First-principles data

At the HSE06+D3(BJ) level, HfZrTaTe6 (Cm) shows a mean atomic volume of 27 Å^3/atom.
According to r²SCAN+rVV10, NaHgPbSb (F-43m) has a calculated E_gap (HOMO-LUMO) of 0.093 eV.